Computed values

| Compound | Case | Method | Remark | Quadrupole coupling C_Q of ¹⁷O [MHz] | Field-gradient asymmetry η |
|---|---|---|---|---|---|
| amorphous form of InGaZnO4 | O atom (bonded to 1 In and 2 Ga; 3.44 Å from the defect) at an O vacancy holding one H (charge +1; as H on metal; the missing O was bonded to 3 In and 1 Zn; nearest metals Zn at 1.8 Å, In at 2.2 Å, In at 2.3 Å, In at 2.5 Å and Zn at 3.0 Å) | r2SCAN meta-GGA | such values missed their lab check; a learned potential made the glass | 4.50 | 0.52 |